Calculated properties

H-terminated Si(110) (one H per top-layer Si atom) vs. amorphous SiO2 with 4.1 OH/nm², initial uptake of Ge2H6 with no inhibitor, p_precursor = 10 Pa by transition-state theory on optB88-vdW//r2SCAN+rVV10 (no better than guessing on published processes) (remark: r2SCAN+rVV10 missed its lab check on sticking probabilities; first steps on ideal surfaces, not a film's selectivity; one patch of a glass that a learned potential made; the slab has a lower form; this approach missed its lab check on selectivity; uptake on H-terminated Si(110) is rough) → uptake-rate ratio, H-terminated Si(110) over SiO2, as log10, at 400 °C -6.8, uptake-rate ratio, H-terminated Si(110) over SiO2, as log10, at 500 °C -5.8, uptake-rate ratio, H-terminated Si(110) over SiO2, as log10, at 600 °C -5.0